| Compound | Symmetry | Case | Method | Remark | Result |
|---|---|---|---|---|---|
| Ta4NbW | P4/mmm | (110) surface, 9.2 Å film | HSE06 | - | computed bandgap energy 0.00 eV |
| Ag2ZnSiTe4 | I-42m | neutral Zn-on-Si antisite, 32-atom cell | r²SCAN | - | mean outward NN displacement Δr around the defect 0.072 Å; greatest distance moved by any host atom 0.157 Å |
| PdCuZnAl(1 1 0) surface | F-43m, No. 216 | 6.3 Å film | HSE06 | doubtful: it includes the strain energy of another functional's geometry | E$_{surf}$ 1.30 J/m^2 |
| Zr3NiSi3 | C2/m | - | PBEsol | - | incompressibility 162 GPa |
| Os2Sb2TeS | P-1 | - | PET-MAD-S 1.6 (machine-learned potential) | - | incompressibility 131 GPa |
| CuPd6AuSn4 | P-3m1 | (10-10) surface, 3.9 Å film | HSEsol | - | computed bandgap energy 0.00 eV |
| Sn$_3$Cu$_2$Ag | R-3c, No. 167 | - | AM05 | doubtful: it includes the strain energy of another functional's geometry | ΔH$_{mix}$ relative to SnCu (P63/mmc) and SnAg (P63/mmc) 23.19 meV atom⁻¹ |
| TiZrTaSe$_6$ | - | cobalt atom occupying a titanium lattice site in a sheet, 1 in 4 | r²SCAN | - | lattice constant a 6.276 Å; separation of the outermost nuclei along the surface normal 3.166 Å; mean distance between the dopant and its 6 nearest neighbours 2.465 Å; per-atom area change ΔA/A$_0$ -0.224 % |